First-principles data

a single Ni adatom on Zn(0001) by r²SCAN+rVV10 → distance to the nearest Zn atom (at the easiest hop's saddle) 2.22 Å, height above the clean surface's outermost atom (at the easiest hop's saddle) 1.41 Å, Bader charge (at the easiest hop's saddle) -0.22 e, magnitude of its Hirshfeld spin moment (at the easiest hop's saddle) 0.00 μB